First-principles data

Ni3Sn4 [C2/m], (001) surface, 9.9 Å film by DFT (LDA) → surface formation energy 1.16 J m⁻²